Formula  Case  Method  Remark  Result
gas-phase dissociative electron attachment e⁻ + Hf(NMe2)(OH) → Hf(NMe2) + OH⁻  -  r2SCAN-D4//ωB97X-D3(BJ)  not checked against measurements  thermochemical threshold energy at 0 K 3.80 eV
Ir single atom + V_Se(top) + V_Se(bottom), nearest pair, in free-standing 1T-PtSe2 monolayer  at the saddle point for penetration through the sheet  r2SCAN+rVV10  -  distance from the sheet's mid-plane 0.89 Å; Bader charge of Ir 0.03 e; Hirshfeld moment of Ir 0.49 μB; net spin moment 1 μB; shortest Ir-Pt distance 2.39 Å; shortest Ir-Se distance 2.60 Å
the reaction cyclo[CH(SiCl)CHCHCHCH]* → cyclo[CH(Si)CHCHCHCH]* + Cl* on Si-terminated PtSi(011) (axes b < a < c)  -  r2SCAN+rVV10//rev-vdW-DF2  the same calculation in rev-vdW-DF2 missed its lab check; only an estimate, as no saddle converged  activation barrier from the adsorbed reactant 0.56 eV
ScCp2Cl adsorbed on Al/Sc-terminated Al3Sc(111)  -  rev-vdW-DF2  -  shortest bond from adsorbate Cl to surface Sc 2.52 Å; longest Sc-C bond length within the adsorbate 2.50 Å; longest C-C bond length within the adsorbate 1.42 Å; Sc-Cl bond length within the adsorbate 2.54 Å
[La(OH)3(H2O)4] species in an aqueous medium  roughly pentagonal bipyramidal, singlet  ωB97M-V/SMD//B3LYP-D4 with no outer waters  -  lowest Wiberg bond order from La to hydroxide 0.31; highest Wiberg bond order from La to hydroxide 0.66; lowest Wiberg bond order from La to water 0.14; highest Wiberg bond order from La to water 0.22
initially bare amorphous Al2O3, after replacing 0.9 O per nm² by 2 Cl each  reaction O(surface) + 2 HCl(g) → 2 Cl(surface) + H2O(g), 1.11 nm² cell  rev-vdW-DF2//r2SCAN+rVV10  not checked against measurements; a rebuilt layer, which a real surface needn't reach; one patch of a glass that a learned potential made  mean reaction energy (from zero up to this coverage) -2.08 eV
hydrogen-passivated Si(100)-2×1 surface with one hydrogen atom on each dimer atom  etch step (*Si)2(*SiH)SiH + HCl(g) → (*Si)(*SiH)SiHCl + *SiH (HCl breaking the Si-Si back bond; doped with As; As in place of a subsurface Si, two bonds from the site), 1.18 nm² surface cell  RPBE//r2SCAN+rVV10  not checked against measurements; a state is metallic, and so sensitive to the k-mesh  adsorption energy before reaction (negative if bound) 0.16 eV; reaction energy (from the separated reactants to the product, at the best site found) 0.28 eV
free pair of neutral argon and chromium atoms  lowest electronic state found, unrestricted calculation  scalar-relativistic r2SCAN  -  expectation value of S² (3 Å apart) 12